Computed values

K2C2O4·H2O (space group C2/c), electrons
functional: r2SCAN+SOC
remark: The electrons are so heavy that they may hop rather than move in bands, which the calculation assumes
(PF/τ)_max (600 K): 11 ×10¹⁰ W/(m K² s)

LiEu4C3N6I3 (space group P63/mmc)
functional: r2SCAN+SOC
magnetocrystalline anisotropy constant: -0.72 MJ/m³
magneto-crystalline anisotropy energy E_MCA: -0.37 meV per magnetic atom

FeSrN2 (space group P21/c)
functional: r²SCAN
number of 3d electrons per iron atom in filled states: 6.2
Fe 3d-band center vs. EF (occupied states): -3.81 eV
number of 2p electrons per nitrogen atom in filled states: 4.3
N 2p-band center vs. EF (occupied states): -3.74 eV

RbCl2F8 (space group C2/m)
functional: r²SCAN
computed Eg: 0.37 eV